Calculated properties

tetragonal Ti2ReB2(111) slab (space group P4/mbm) by DFT (r2SCAN) → surface energy 3.58 J/m²
MgSO4 (space group Pnma), (111) surface by r2SCAN+rVV10 → surface energy 0.83 J/m²
orthorhombic Ni2RhP(113) slab (space group Cmcm), NM calculation by DFT (r2SCAN) → surface energy 1.87 J/m²
orthorhombic PbGaO(BO3) (space group Pnma), (012)-oriented surface by DFT (r2SCAN) → surface energy 0.68 J/m²
ScFe4Al8 (space group I4/mmm), (211) surface by DFT (r2SCAN) → surface energy 1.96 J/m²
Gd4CoCd (space group F-43m), (100) surface by DFT (r2SCAN) → surface energy 1.10 J/m²
cubic TaOs3(111) slab (space group Pm-3m) by DFT (r2SCAN) → surface energy 2.71 J/m²
tetragonal Cd5TeSe4(211) slab (space group I-4) by r2SCAN+rVV10 → surface energy 0.58 J/m²
Th3Ni2B2C3 (space group I4/mmm), (110) surface, no spin by DFT (r2SCAN) → surface energy 1.38 J/m²
monoclinic HfMoO4(11-1) slab (space group P2/c) by DFT (r2SCAN) → surface energy 1.21 J/m²
hexagonal GdHg3(11-20) slab (space group P6_3/mmc) by DFT (PBEsol) → surface energy 0.78 J/m²
Ti2AlC MAX phase (space group P63/mmc), (20-21) surface by DFT (r2SCAN) → surface energy 2.19 J/m²
monoclinic SrMg2Ga2N4(20-1) slab (space group Cm) by DFT (r2SCAN) (remark: may be polar) → surface energy 1.49 J/m²
monoclinic CrP2O7(011) slab (space group P2_1) by DFT (r2SCAN) (remark: may be polar) → surface energy 0.72 J/m²
D019 Sc3In(30-31) slab by DFT (r2SCAN) → surface energy 1.27 J/m²
Mn2ZnN (space group Cmcm), (021) surface by DFT (r2SCAN) → surface energy 1.43 J/m²